r²SCAN shifted to the HSE06 gap+SOC run on KSbI4 [C2/m, monoclinic] finished: refractive index n (λ → ∞) = 2.47, ion-clamped dielectric constant = 6.09, refractive index at 589 nm = 2.92, zero-frequency electronic birefringence Δn(0) = 0.134, Δn at 589 nm = 0.285, direct absorption onset at α = 1 μm⁻¹ = 1.94 eV
r²SCAN+U shifted to the HSE06 gap run on perovskite TlCrO3 finished: refractive index n (λ → ∞) = 2.52, ion-clamped dielectric constant = 6.33, refractive index at 589 nm = 2.77, zero-frequency electronic birefringence Δn(0) = 0.041, Δn at 589 nm = 0.052, direct absorption onset at α = 1 μm⁻¹ = 2.09 eV
r²SCAN shifted to the HSE06 gap run on HoBi2O4Cl [P4/mmm] finished: refractive index n (λ → ∞) = 2.22, ion-clamped dielectric constant = 4.91, refractive index at 589 nm = 2.30, zero-frequency electronic birefringence Δn(0) = 0.080, Δn at 589 nm = 0.073, direct absorption onset at α = 1 μm⁻¹ = 2.92 eV
r²SCAN+rVV10 shifted to the HSE06 gap run on tetragonal CsPb2Br5 [I4/mcm, tetragonal] finished: refractive index n (λ → ∞) = 2.16, ion-clamped dielectric constant = 4.65, refractive index at 589 nm = 2.25, zero-frequency electronic birefringence Δn(0) = 0.082, Δn at 589 nm = 0.099, ν_d = 16